First-principles data

| Crystal | Space group | System | Functional | Remark | Result |
|---|---|---|---|---|---|
| the aqueous cleavage of the Si-Cl bond of SiCl3-Cl by water (helped by HF) | - | 3 further explicit waters, etchant at 1 mol/L, associative path | LC-ωPBE-D3(BJ)/SMD//B3LYP-D4 | this method missed its lab check | Gibbs energy of the third intermediate relative to the separated reactants (adduct, 25 °C) 25.2 kJ/mol; Gibbs energy of the fourth transition state relative to the separated reactants (Si-Cl breaks, 25 °C) 28.2 kJ/mol; Gibbs energy of the product complex relative to the separated reactants (25 °C) -18.6 kJ/mol |
| θ-NTa | - | - | r2SCAN + SOC + Boltzmann transport | the same calculation in r2SCAN missed its lab check | phonon-limited resistivity at 295 K (along a) 39.4 μΩ cm; phonon-limited resistivity at 295 K (along c) 37.7 μΩ cm; phonon-limited resistivity at 295 K (averaged over directions) 38.8 μΩ cm |
| gas-phase reaction SiMe2Cl2 + H2O → SiMe2Cl(OH) + HCl | - | - | PBE0-D3(BJ) | not checked against measurements; the barrier from the reactants' complex may be much higher | activation enthalpy at 298 K (one step, from separated reactants) 60.6 kJ/mol; activation entropy at 298 K and 1 bar (one step, from separated reactants) -148 J/(mol K) |
| InGaZnO4 (amorphous) | - | O atom (bonded to 3 In and 1 Ga; 3.37 Å from the defect) at an O vacancy holding two H (charge +2; as one H on metal and a hydroxyl; the missing O was bonded to 1 In and 2 Ga; nearest metals Ga at 1.9 Å, Ga at 2.1 Å, In at 2.3 Å, Zn at 2.9 Å and Zn at 3.1 Å) | HSE06 on r2SCAN geometries | such values missed their lab check; a learned potential made the glass; includes a lasting rearrangement of the glass | quadrupole coupling C_Q of ¹⁷O 2.40 MHz |
| a-In-Zn-O (cation ratio In:Zn = 1:1) | - | O atom (neighbours In at 1.97 Å (which has 5 O), In at 2.08 Å (6 O), In at 2.12 Å (6 O); 3.8 Å from the defect) at an O vacancy (charge +2; the missing O was bonded to 3 In and 1 Zn; nearest metals In at 2.1 Å, Zn at 2.5 Å, In at 2.6 Å, In at 2.6 Å and In at 3.5 Å), broadened by 1 eV, energy scale aligned to the experimental peak of ZnO | r2SCAN with half a core hole | not checked against measurements; a learned potential made the glass; includes a lasting rearrangement of the glass | peak cross-section of the O K-edge absorption (1st of 4 peaks) 1.14 Mb; peak cross-section of the O K-edge absorption (2nd of 4 peaks) 0.76 Mb; peak cross-section of the O K-edge absorption (3rd of 4 peaks) 0.72 Mb; peak cross-section of the O K-edge absorption (4th of 4 peaks) 0.66 Mb |
| the fcc Rh(111) / CsCl-type RuAl(110) junction | - | listed from the bottom up, matched at 10:5 surface cells, strained by up to 2.5%, close-packed rows parallel | r2SCAN | an idealized interface | net Bader charge per area of the lower Rh -4.6 e/nm²; net Bader charge per area of the upper RuAl 4.6 e/nm² |
| bare Al(111) | - | C atom (bonded to 3 H and O) of intact adsorbed MeOH, coverage 0.91 per nm² | r2SCAN ΔSCF on r2SCAN+rVV10 geometries | not checked against measurements | core-level C 1s binding-energy shift (relative to C bonded to 3 H and O in gaseous MeOH, after adding the adsorbate-free surface's work function) -1.21 eV; initial-state part of the C 1s shift (relative to C bonded to 3 H and O in gaseous MeOH, after adding the adsorbate-free surface's work function) 1.55 eV; final-state (screening) part of the C 1s shift (relative to C bonded to 3 H and O in gaseous MeOH, after adding the adsorbate-free surface's work function) -2.76 eV |
| Si3Ti5 | P63/mcm | interstitial Li (Li_i) | RPBE on r2SCAN geometries | not checked against measurements | solution energy (against bulk Li) 1.87 eV |
| SiH2(NEt2)2 adsorbed on bare α-quartz SiO2(0001), closed by siloxane bridges | - | molecularly adsorbed at 0.70 per nm² | r2SCAN+rVV10 | - | shortest nonbonded distance from adsorbate H to surface Si 2.96 Å |
| the gas-phase dissociative electron attachment e⁻ + CF → C + F⁻ | - | - | r2SCAN-D4//ωB97X-D3(BJ) | not checked against measurements | thermochemical threshold energy at 0 K 2.46 eV |
| monoclinic O2Zr | P21/c | As incorporated on the O sublattice (As_O), charge +2, spin 1/2, on the O site with 3 Zr at a mean 2.09 Å, about C1 symmetry, nucleus: O with 4 Zr at 2.05 to 2.34 Å, 2.57 Å from the atom with the most spin | PBEsol on HSE06 geometries | this charge is never the stable one | isotropic ¹⁷O hyperfine coupling a -12.1 MHz; axial ¹⁷O hyperfine coupling b (A∥ = a + 2b) -3.89 MHz; quadrupole coupling eQVzz/h of ¹⁷O -1.22 MHz; net spin on the atom (in its Voronoi cell) 0.029 electrons |
| CH3C(C)CH* → CH3C(C)C* + H* on Ru(10-15) | - | - | RPBE//rev-vdW-DF2 | not checked against measurements | reaction energy (each species adsorbed separately) 0.37 eV |